Simulation summary

| Formula | Space group | Theory | Result |
|---|---|---|---|
| ordered CsHgI2.5Br0.5 | P1 | HSE06 | theoretical band gap 2.8 eV |
| Li3TaO4 | I-42m | HSE06 | formation energy -2.5 eV per atom |